Simulation summary

Within r²SCAN+rVV10, RuTlKBr₆ [P3̄1c] is found to have a cell volume per atom of 32.0 Å³/atom.
Within r2SCAN meta-GGA, MoFeNi6 [P4/mmm] is found to have an incompressibility of 228 GPa.